[r2SCAN] VMg4O5 in No. 139: formation enthalpy = -2.81 eV per atom
[r²SCAN+rVV10] TlVCl3 in Pnma: formation enthalpy = -1.58 eV per atom
[r²SCAN+rVV10] beta-Ag2Te: formation enthalpy = -0.05 eV per atom; vs experiment: formation enthalpy = -37.2 kJ/mol, or -0.129 eV/atom (298 K)
[r²SCAN+rVV10] PtHgSe3 in No. 12: formation enthalpy = -0.32 eV per atom
[r2SCAN] PbCoLu in No. 189, no spin: formation enthalpy = -0.14 eV per atom
[r2SCAN] Pt2BaO4 in No. 88: formation enthalpy = -1.38 eV per atom
[r2SCAN] AlBO3 in No. 33: formation enthalpy = -2.90 eV per atom
[r²SCAN+rVV10] PdBeF6 in No. 2: formation enthalpy = -2.15 eV per atom